Task: estimate the r2SCAN meta-GGA result for CaF2 in Pnma.
Answer: net magnetic moment 0.00 μB per atom

Q: What does r2SCAN meta-GGA give for CrTi₁₅N₁₆ in Im3̄m, #229?
A: The formation energy is -1.86 eV per atom.

Q: What does r2SCAN meta-GGA give for La₅Ni₂Al₃ in Cmcm, #63?
A: The volume is 25.7 Å³ per atom.

Q: What does r²SCAN+rVV10 give for the (211) surface of Ga3Tc(NO2)4(NO3)16 in I-4 (remark: perhaps lowered by a distortion)?
A: The surface energy is 0.23 J/m².

Q: What does r2SCAN meta-GGA give for Sr₂Ni₉Sn in Cmmm, #65?
A: The volume is 15.0 Å³ per atom.

Task: estimate the r²SCAN+rVV10 result for calcite-type InBO3 in R-3c.
Answer: mean energy of the longitudinal polar phonons 62 meV

Task: estimate the r2SCAN meta-GGA result for a (101̄) slab of ZrTi₂O₆ in C2/m, #12.
Answer: ionization potential 7.21 eV

Q: What does r2SCAN meta-GGA give for a neutral lutetium vacancy defect (Vac_Lu) in LuInO₃ in Ibca, #73?
A: The change of the net moment by a vacancy is 1 μB.

Q: What does HSE06 hybrid DFT give for Ca2BiO2(AsO4) in Cmc21?
A: The complexity factor of the electrons in HSE06 is 1.9, the electron mass in HSE06, in the lightest direction is 0.50 mₑ, the electron mass in HSE06, in the heaviest direction is 4.72 mₑ, the least vertical distance from the electrons' band to the next, near its edge, in HSE06 is 0.86 eV, the assured complexity factor of the electrons in HSE06 is 1.9 and the assured density-of-states mass of the electrons in HSE06 is 1.61 mₑ.

Q: What does r2SCAN meta-GGA give for Li₂₄TiNb₇O₃₂ in Cm, #8?
A: The shear modulus is 59 GPa and the Young's modulus is 148 GPa.

Q: What does G0W0 with spin-orbit coupling give for dolomite-type SrSn(BO₃)₂ in R3̄, #148?
A: The calculated band gap is 6.92 eV.

Task: estimate the r2SCAN meta-GGA result for Nb₂₇F in I4/mmm, #139 (spin-restricted).
Answer: formation energy -0.09 eV per atom

Q: What does r2SCAN meta-GGA give for BaBi₂O₆ in P3̄1m, #162?
A: The density is 6.88 g/cm³, the energy above competing phases is -10 meV/atom and the cohesive energy is 4.12 eV/atom.

Q: What does r²SCAN+rVV10, against HSE06's band edges give for sulfur at the silicon position (S_Si) in Bi₄SiSe₇ in P3̄m1, #164?
A: The defect's donor level, below the conduction-band bottom is 0.29 eV and the defect's deepest level, from the nearer band edge is 0.29 eV.

Task: estimate the r2SCAN meta-GGA result for a neutral nitrogen vacancy defect (Vac_N) in ScTi₂N₂ in R3̄m, #166 (N-rich regime).
Answer: formation energy 4.57 eV

Q: What does r²SCAN+rVV10 give for a (010) slab of TiSe₅ in Cmcm, #63?
A: The ionization potential is 4.90 eV.

Q: What does r2SCAN meta-GGA give for Sm₃ThN₄ in Cmmm, #65?
A: The formation energy is -1.78 eV per atom.

Q: What does HSE06 hybrid DFT give for Be₁₅Ge₁₇P₃₂ in P4̄, #81 (spin-restricted)?
A: The calculated band gap is 0.00 eV.

Q: What does r2SCAN meta-GGA give for BiMg4Al3Cr4S16 in P2/m?
A: The net magnetic moment is 0.00 μB per atom.

In the lab, Bi12SiO20 (I23) shows a density of 9.21 g/cm³ (cubic, single crystal).
Q: What does r2SCAN meta-GGA give for Bi12SiO20 in I23?
A: The density is 9.08 g/cm³, the energy above competing phases is -13 meV/atom and the cohesive energy is 4.16 eV/atom.

Q: What does HSE06 hybrid DFT give for AgSbTeO2F6 in P21/c?
A: The calculated band gap is 3.89 eV.

Task: estimate the r2SCAN meta-GGA result for a (101̄2) slab of SrNi₃Ge₂ in P6₃/mmc, #194 (spin-restricted).
Answer: surface energy 1.33 J/m²

Q: What does r2SCAN meta-GGA give for BaMn2As2 in I4/mmm (remark: another defect is cheaper)?
A: The energy of the cheapest swap of two unlike atoms is 5.52 eV.

Q: What does HSE06 hybrid DFT give for La₆TeO₁₂ in R3̄, #148?
A: The calculated least direct gap is 4.72 eV and the calculated band gap with spin-orbit coupling is 4.58 eV.